DFT results

compound	case	functional	remark	result
V_O defect in the interface region of a-SiO2 on a-InGaZnO4	0.8 Å from interface 1 on the amorphous InGaZnO4 side	r2SCAN	one site in one model; one charge is only metastable; the glass itself may hold the carrier; the same calculation in HSE06 missed its lab check	transition level above valence band of amorphous InGaZnO4 (+1/0) 1.76 eV
an O vacancy with added N near the interface of amorphous Al2O3 on amorphous InGaZnO4	1.2 Å into the amorphous Al2O3 from interface 1	r2SCAN	one site in one model; one charge is only metastable; the glass itself may hold the carrier; includes a wider rearrangement of the stack; the same calculation in HSE06 missed its lab check	transition level above valence band of amorphous InGaZnO4 (+2/+1) 2.15 eV; transition level above valence band of amorphous InGaZnO4 (+1/0) -0.36 eV